Ge4MoTi (F222)
functional: GGA-PBEsol
atomic volume: 15.2 Å³ per atom

O7PV3, thin (11-20)-oriented layer, roughly 8 angstroms thick, using the ordered phase's crystallographic axes
functional: PBEsol+U
calculated electronic band gap: 0.92 eV

C2Ta3 (R-3m), scandium incorporated on the tantalum sublattice (ScTa) (6-fold site), 1 of 21 replaced
functional: r2SCAN+D3(BJ)-ATM
substitution energy: -0.93 eV

(100) AlGa2N3 surface (Cmc21), 14.2 Å thin film
functional: GGA-PBEsol
ionization potential: 6.04 eV

(010) GeMoZr surface (Pnma), 3.5 Å thin film
functional: r²SCAN
E_surf: 2.14 J/m²

(101) CaLa2Pd2 surface (P4/mbm), 12.7 Å thin film
functional: r²SCAN
WF: 2.78 eV

PdPt5 (P2/m)
functional: r²SCAN
calculated electronic band gap: 0.00 eV

(101) MoRu3Si2 surface (P4/mmm), 11.0 Å thin film
functional: r²SCAN
WF: 4.34 eV

(11-20) hexagonal Si2U surface, 4.0 Å thin film
functional: GGA-PBEsol
WF: 3.98 eV
measured: Si2U (phase not stated): work function 3 eV (thermionic emission)

Au2Mg3Pt (P4/mmm)
functional: BLYP
remark: doubtful: it includes the strain energy of another functional's geometry
E_f: -0.79 eV atom⁻¹

GeNO2 (Pm)
functional: rVV10
unit-cell parameter a: 4.976 Å
lattice parameter b: 3.018 Å
c: 8.056 Å

MnCoB2 (Pmc21), neutral Mn-on-Co antisite, 32-atom cell
functional: r²SCAN
density of states N(E) averaged over approximately E_F ± 0.4 eV: 0.444 states/eV per atom
spin polarisation near the Fermi level: -38.90 %
net spin magnetic moment per cell: 20.53 Bohr magnetons
max. atomic spin moment m_s: 2.349 Bohr magnetons

Ru3Y3Zn8 (C2/m), neutral ruthenium self-interstitial (Ru_i), vs. pure elements, 28 atoms/cell
functional: optB88-vdW
remark: doubtful: it includes the strain energy of another functional's geometry
defect formation enthalpy ΔH_f: 1.16 eV

O6SnSr4 (R-3c), antimony incorporated on the tin sublattice (SbSn), 1 of 4 replaced
functional: r2SCAN+rVV10
remark: doubtful: it includes the strain energy of another functional's geometry
substitution energy: 2.26 eV

AlFe2Mn (F-43m), neutral vacancy on the iron sublattice (VFe) (next to 4 Al and 4 Fe), 32 atoms per supercell
functional: r²SCAN
mean outward displacement of first-shell atoms from the defect site: -0.108 Å
largest displacement magnitude among host-lattice atoms: 0.112 Å

(11-20) Rb2S4ScY surface (P-3m1), 7.8 Å thin film
functional: HSE
ionization potential: 4.99 eV